DFT results

| formula | space group | case | method | result |
|---|---|---|---|---|
| MoVTe4 | Cm | sheet, 2-layer stack | mBEEF | D(E) averaged from about 0.2 eV below to about 0.2 eV above EF 0.488 states/eV per atom |
| LaFe2Si | - | (11-20) film, approximately 8 Å thick, indexed in the ordered unit cell, with Os on the outermost Fe sites | PBEsol | D(E) averaged from about 0.2 eV below to about 0.2 eV above EF 0.758 states/eV per atom; spin polarization near the Fermi level 4.53 %; maximum spin magnetic moment on a single atom 1.753 μ_B |
| BaCaSb | P4/nmm | - | vdW-DF3-opt1 | D(E) averaged from about 0.2 eV below to about 0.2 eV above EF 1.590 states/eV per atom |
| MoRuAl(110) surface | I4mm | slab thickness = 6.2 Å | PBEsol | D(E) averaged from about 0.2 eV below to about 0.2 eV above EF 0.644 states/eV per atom |